We ran HSE06 on Sc_{Hf}–Hᵢ in HZO (HfZrO₄) (Pc) (μ_tot(q = 0) = 0 μB, μ_tot(q = -1) = 1 μB) (remark: one charge is never the lowest (negative U); from an extrapolated curve; such values missed their lab check) and found that its Franck–Condon relaxation energy in charge state -1 after a vertical transition from charge state 0 is 0.82 eV and its SHR in charge state -1, from the geometry of charge state 0 is 17.

When F_{C} in 3C-silicon carbide (μ_tot(q = +3) = 0 μB, μ_tot(q = +2) = 1 μB) is calculated with DD-r2SCAN (remark: such values missed their lab check), the Franck–Condon relaxation energy in charge state +3 after a vertical transition from charge state +2 is 0.21 eV, the SHR in charge state +3, from the geometry of charge state +2 is 3.0, the effective vibrational quantum ħΩ at charge +3 along the generalized coordinate Q between charge states +3 and +2 is 56 meV, the Franck–Condon relaxation energy in charge state +2 after a vertical transition from charge state +3 is 0.18 eV, the SHR in charge state +2, from the geometry of charge state +3 is 2.6 and the effective vibrational quantum ħΩ at charge +2 along the generalized coordinate Q between charge states +3 and +2 is 50 meV.